Simulation summary

Within ωB97X-D3(BJ), gaseous Rh(C5Me5)(cod) (name: (1,5-cyclooctadiene)(pentamethylcyclopentadienyl)rhodium) is found to have a shortest centre–ligand Rh–C bond distance of 2.090 Å, a largest Rh–C separation between centre and ligand of 2.270 Å and a C5Me5-Rh-cod angle of 179 degrees.
the gas-phase reaction TaCl4 → TaCl3 + Cl was studied in a collision-limit estimate on CCSD(T)//PBE0-D3(BJ) (remark: not checked against measurements; a ground state's spin is unsure), where its upper bound on log10(k∞/s⁻¹) at 200 °C equals -28.8, its upper bound on log10(k∞/s⁻¹) at 300 °C equals -21.0 and its upper bound on log10(k∞/s⁻¹) at 400 °C equals -15.4.
Within B3LYP-D4/C-PCM with 12 explicit outer waters, [WO2(H3SiO4)2(H2O)2](aq) (octahedral, singlet, ligand bound by 2 O, protonated at O ×6; ligand, in any protonation state: silicate) is found to have an average W–O(ligand) bond length of 1.928 Å, a mean bond length ⟨W–O_oxo⟩ of 1.743 Å, a mean bond length ⟨W–O_w⟩ of 2.312 Å, a number of solute–outer water hydrogen bonds with the solute as donor of 5 and a number of hydrogen bonds accepted from outer-sphere water molecules of 7.
hydrogen loss from adsorbed CHOH (CHOH* → HCO* + H*) on the Ni/Si-terminated NiSi(010) slab with bulk axes b < a < c was studied in harmonic transition-state theory on rev-vdW-DF2 (remark: this method missed its lab check on barriers), where its log10 of the rate constant of the forward reaction in s⁻¹ at 200 °C equals 9.1, its log10 of the rate constant of the forward reaction in s⁻¹ at 300 °C equals 9.8, its log10 of the rate constant of the forward reaction in s⁻¹ at 400 °C equals 10.3 and its log10 of the reverse reaction rate per site in s⁻¹ at unit coverages and 300 °C equals 2.2.
An I atom (bonded to Hf, and to 3 W of the surface; one of 2 alike) of intact adsorbed HfI4 on bare W(110) (coverage 0.88 per nm²) was studied in r2SCAN ΔSCF on r2SCAN+rVV10 geometries (remark: not checked against measurements; partly dissociated, with a bond stretched by over 18%), where its I 3d5/2 CLS vs. Hf-bonded I in gas-phase HfI4 (WF of the adsorbate-free surface added) equals -0.89 eV, its initial-state I 3d5/2 chemical shift referenced to Hf-bonded I in the free HfI4 molecule, after adding the surface's pre-adsorption work function equals 1.71 eV and its I 3d5/2 core-level shift minus its initial-state part, both relative to I bonded to Hf in gas-phase HfI4 and with the adsorbate-free surface work function added equals -2.60 eV.
Within B2GP-PLYP-D3(BJ)//ωB97X-D3(BJ), the gas-phase dissociation RhMeF2 → RhF2 + CH3 (remark: not checked against measurements) is found to have a ΔE_diss(0 K) of 1.80 eV.
Within scalar-relativistic r2SCAN, the Li–Ca pair (neutral atoms, isolated) (for the lowest-energy unrestricted determinant found) (remark: spin-contaminated, so the true ground state's may differ) is found to have a 2M_S at R = 2 Å of 1, a 2M_S at R = 2.2 Å of 1 and a 2M_S at R = 2.4 Å of 1.
Al on Si's site next to N on O's site in alpha-quartz SiO2 in P3221 (charge +1, spin 1/2, about C1 symmetry, nucleus: Al with 3 O at 1.66 to 1.95 Å and 1 N at 1.92 Å, part of the defect, 1.92 Å from the atom with the most spin) was studied in PBEsol on HSE06 geometries, where its ²⁷Al nuclear quadrupole coupling constant (NQCC) equals -17.3 MHz and its net spin within the atom's Voronoi cell equals 0.000 electrons.
gas-phase HfCl2⁺ production via e⁻ + HfCl2(NH2) → HfCl2⁺ + NH2 + 2e⁻ was studied in PBE0-D3(BJ)//ωB97X-D3(BJ) (remark: not checked against measurements), where its thermochemical threshold E_th(0 K) equals 11.97 eV.
Within HSE06, interstitial O in rutile SnO2 in P42/mnm (charge +1, spin 1/2, about C1 symmetry, nucleus: Sn with 6 O at 1.96 to 2.10 Å, 2.09 Å from the atom with the most spin) (remark: the isotropic part lacks core polarization) is found to have a ¹¹⁹Sn isotropic hyperfine parameter of 40.5 MHz and an anisotropic ¹¹⁹Sn hyperfine coupling constant b (A∥ = a + 2b) of -3.05 MHz.
An O atom (bonded to 1 In and 2 Ga; 2.56 Å from the defect) at interstitial H (charge -1; as a hydroxyl; nearest metals In at 2.5 Å, Ga at 2.5 Å, In at 2.6 Å, In at 2.6 Å and In at 2.9 Å) in amorphous indium-gallium oxide (2:1 In:Ga) was studied in LAK on r2SCAN geometries (remark: such values missed their lab check; a learned potential made the glass; it may ionize in a larger cell; metals trap two of the electrons, and in HSE06 such forms are almost never as stable as charge +1; includes a lasting rearrangement of the glass), where its ¹⁷O quadrupole coupling constant (C_Q) equals 2.45 MHz.
the gas-phase ligand exchange MoCl5 + SiH(CH3)3 → MoHCl4 + SiCl(CH3)3 was studied in transition-state theory with Eckart tunneling on PBE0-D3(BJ)//ωB97X-D3(BJ) (remark: not checked against measurements), where its log10 of the high-pressure-limit rate constant (cm³ molecule⁻¹ s⁻¹) at 100 °C equals -16.7, its log10 of the high-pressure-limit rate constant (cm³ molecule⁻¹ s⁻¹) at 200 °C equals -16.4, its log10 of the high-pressure-limit rate constant (cm³ molecule⁻¹ s⁻¹) at 300 °C equals -16.1 and its log10 of the high-pressure-limit rate constant (cm³ molecule⁻¹ s⁻¹) at 400 °C equals -15.9.
Within ωB97M-V/SMD//B3LYP-D4 with no outer waters, [Fe(NH2OH)(H2O)5]3+ in water (octahedral, sextet, ligand bound by 1 O on N, protonated at amine N; ligand, in any protonation state: hydroxylamine) is found to have a q_IAO(Fe) of 1.95 e, a NH2OH ligand charge (IAO) of 0.32 e, a mean IAO partial charge on the H₂O ligands of 0.15 e, an IAO charge on the most positive H of 0.455 e and an integrated spin density on Fe of 4.35.
Within HSE06, interstitial H atom in the vicinity of the a-HfO2/a-InGaZn4O7 interface (d = 0.5 Å from interface 2 into a-InGaZn4O7, bonding: 1 O (q = +1), 2 Zn (q = -1)) (remark: one site in one model) is found to have a net spin magnetic moment in charge state +1 of 0.00 Bohr magnetons, a nearest-neighbor distance of the H atom, to O, charge state +1 of 0.963 Å and a q_IAO(H), charge state +1 of 0.38 e.
Within LAK, Bi3 Sr1 in Pm-3m, cubic (after r2SCAN structural relaxation) (remark: without dispersion, so weakly bound layers or chains may lie too far apart) is found to have a product of bulk resistivity and electron mean free path, ρ₀λ, for constant mean free path of 13.0 ×10⁻¹⁶ Ω m².
Within r2SCAN+rVV10, a 6-atom Al cluster on bare W-terminated WC(0001) (lowest-lying isomer found, unreacted with the support) (remark: this method missed its lab check; a much lower form may have been missed; a larger cell may hold a lower, longer shape) is found to have an E_b/n relative to isolated adatoms (positive = attractive) of 1.12 eV, an energy to remove one atom from the cluster as an isolated adatom of 1.77 eV, a formation energy per metal atom (reference: bulk metal) of -0.78 eV, an average binding energy per atom of the supported cluster, free-atom reference (positive = bound) of 4.52 eV, a dissociation energy into adsorbed 4-atom and 2-atom clusters of 2.01 eV and a dissociation energy into adsorbed 3-atom and 3-atom clusters of 1.44 eV.